Calculations on orthorhombic LaRhZn2 (space group No. 63) with r2SCAN yield an elastic constant (C44) of 33.4 GPa, an elastic constant (C55) of 58.8 GPa and an elastic constant (C66) of 11.9 GPa.
Calculations on tetragonal Zr2MoB2 (space group No. 127) with r2SCAN yield an elastic constant (C11) of 344 GPa, an elastic constant (C12) of 133 GPa, an elastic constant (C13) of 121 GPa, an elastic constant (C33) of 352 GPa, an elastic constant (C44) of 151 GPa and an elastic constant (C66) of 129 GPa.
With r2SCAN+U, we obtain for tetragonal BaSrMn2O5 (space group No. 123) an elastic constant (C11) of 274 GPa, an elastic constant (C12) of 129 GPa, an elastic constant (C13) of 61.1 GPa, an elastic constant (C33) of 186 GPa, an elastic constant (C44) of 74.1 GPa and an elastic constant (C66) of 131 GPa.
With r2SCAN, we obtain for monoclinic Sc3HfZr2N6 (space group No. 12) an elastic constant (C46) of 9.6 GPa.
Calculations on monoclinic C2H9Cl2NNiO4 (space group No. 4) with r2SCAN+U+rVV10 yield an elastic constant (C11) of 40.8 GPa, an elastic constant (C12) of 21.9 GPa, an elastic constant (C13) of 21.9 GPa, an elastic constant (C22) of 52.9 GPa, an elastic constant (C23) of 22.2 GPa and an elastic constant (C33) of 55.7 GPa.
With r2SCAN, we obtain for triclinic AgSO4 (space group No. 2) an elastic constant (C44) of 35.0 GPa, an elastic constant (C55) of 25.1 GPa, an elastic constant (C66) of 18.7 GPa, an elastic constant (C14) of -16.9 GPa, an elastic constant (C15) of -2.9 GPa and an elastic constant (C16) of 10.4 GPa.
With r2SCAN+U, we obtain for monoclinic NiGa2VO6 (space group No. 15) an elastic constant (C44) of 91.7 GPa, an elastic constant (C55) of 70.8 GPa, an elastic constant (C66) of 56.8 GPa, an elastic constant (C15) of 9.4 GPa, an elastic constant (C25) of 19.5 GPa and an elastic constant (C35) of -16.9 GPa.
With r2SCAN, we obtain for monoclinic La3Fe2C6 (space group No. 11) an elastic constant (C44) of 27.2 GPa, an elastic constant (C55) of 60.5 GPa, an elastic constant (C66) of 26.5 GPa, an elastic constant (C15) of -7.5 GPa, an elastic constant (C25) of -4.2 GPa and an elastic constant (C35) of 16.0 GPa.
Calculations on HfRhPtCu (space group Pmmm) with r2SCAN yield an elastic constant (C44) of 124 GPa, an elastic constant (C55) of 119 GPa and an elastic constant (C66) of 100 GPa.
Calculations on monoclinic Au2InSn2 (space group No. 11) with r2SCAN yield an elastic constant (C44) of 16.2 GPa, an elastic constant (C55) of 18.2 GPa, an elastic constant (C66) of 17.9 GPa, an elastic constant (C15) of 2.5 GPa, an elastic constant (C25) of 6.3 GPa and an elastic constant (C35) of -0.2 GPa.
Calculations on Sr2Zn2In (space group C2/c) with r2SCAN yield an elastic constant (C46) of 1.1 GPa.
Calculations on triclinic BaFe2(PO4)2 (space group No. 1) with r2SCAN+U yield an elastic constant (C44) of 35.8 GPa, an elastic constant (C55) of 40.9 GPa, an elastic constant (C66) of 50.0 GPa, an elastic constant (C14) of -6.2 GPa, an elastic constant (C15) of -0.4 GPa and an elastic constant (C16) of 1.2 GPa.